Simulation summary

tetragonal ScMnPt2(100) surface in I4/mmm, 8.2 Å slab by HSE06 => calculated band gap 0.00 eV
MgIn2P2 in P63/mmc by r2SCAN => density of states within about 0.2 eV of the Fermi level 0.035 states/eV per atom
Cu3Ga3S2O4 in P-1 by PBEsol => energy of mixing from CuGaO2 and CuGaS2 in the R-3m structure 71.20 meV/atom, hole mass (harmonic mean over directions) 2.183 m_e
tetragonal NpPd2Si2 in I4/mmm, Ge dopant on a Si site (GeSi), 1 in every 10 substituted by LDA (remark: not the ground state; doubtful: it includes the strain energy of another functional's geometry) => substitution energy 0.45 eV
triclinic ordered In0.875Ga0.125P0.375As0.625 in P1, neutral missing As atom (VAs) (site 3 of 5), 32-atom supercell by HSE06 => calculated widest gap near the Fermi level 0.625 eV, calculated gap between filled and empty levels 0.000 eV
orthorhombic RuAg6Pd2 in Immm by PBEsol => magnetic moment 0.21 μB/atom
MoSi2-type Ti2Pd(101) surface, 14.7 Å slab by PBEsol => surface energy 2.24 J/m2
CoPtNi2 in I-4m2, (100) surface, 7.2 Å film by r2SCAN => magnetic moment 1.03 μB/atom
orthorhombic Ag2TlAsS4(010) surface in I222, 6.8 Å slab by WC (remark: doubtful: it includes the strain energy of another functional's geometry) => surface energy 0.22 J/m2
rhombohedral CsInF3 in R-3, neutral missing F atom (VF), 30-atom supercell by PBEsol (remark: doubtful) => calculated widest gap near the Fermi level 1.240 eV
HfTa5W6 in Immm, (001) surface, 13.7 Å film by r²SCAN+SOC => work function 4.90 eV
Ca2Ta2O7 in Fd-3m by r²SCANh => calculated widest gap near the Fermi level 3.562 eV, calculated gap between filled and empty levels 3.562 eV
tetragonal AgCuAl2Te4 in I-42m by SOGGA => hole mass (harmonic mean over directions) 0.207 m_e, shear modulus (Hill average) 20.02 GPa, Young's modulus (Hill average) 53.69 GPa, elastic constant C11 72.96 GPa, elastic constant C12 48.83 GPa, elastic constant C13 47.23 GPa
tetragonal Ag2CuSnSe4 in I-4 by HISS => density of states within about 0.4 eV of the Fermi level 0.473 states/eV per atom
ordered Mg2Si0.25Sn0.75, (111)-oriented film, slab thickness of about 12 Å by HSE06 => ionization potential 3.52 eV
gupeiite (Fe3Si), Na dopant on a Fe site (NaFe) (next to 4 Fe and 4 Si), 1 in every 24 substituted by HSE06 => density of states within about 0.4 eV of the Fermi level 0.311 states/eV per atom, spin polarisation near the Fermi level -37.90 %, net spin moment of the cell 58.83 μB, largest spin moment on one atom 3.051 μB